Calculated properties

Task: estimate the result of a mean-field microkinetic model on rev-vdW-DF2 (worse than guessing on published processes) for thermal ALD of Ir on Ir(211) using Ir(acac)3 and O$_2$ (doses: 10 Pa for 2 s then 100 Pa for 10 s, with 5 s purges, acac: acetylacetonate) (remark: this model missed its lab check; every site acts as a step edge in the model; the model has no sink for the precursor's carbon, so any that stays limits growth; crowding rests on a rough rule; no growth of Ir, with solid C favoured; that may be false, as this functional puts deposition too far uphill).
Answer: net Ir growth per cycle (100 °C) 0.00 atoms/nm²